Calculated properties

With PBE+D3(BJ), we obtain for β-Si3N4 (P6_3/m) (started as P63) (remark: doubtful: it includes the strain energy of another functional's geometry) a relative energy vs. the P31c polymorph of -3.50 meV/atom.